Calculated properties

DFT-HSE06 run on Al1 As8 Ga7 (F4̄3m), point defect Fe(Al), ordered alloy finished: dNN(Fe–As) at q = 0 = 2.43 Å, Fe dopant offset from the lattice site at q = 0 = 0.02 Å, dNN(Fe–As) at q = -1 = 2.45 Å, Fe dopant offset from the lattice site at q = -1 = 0.02 Å